We ran PBEsol on intermetallic VCuAu [Ama2] (remark: doubtful) and found that its mixing enthalpy with respect to Cmcm VAu$_2$ and Cmcm VCu$_2$ is -22.60 meV per atom.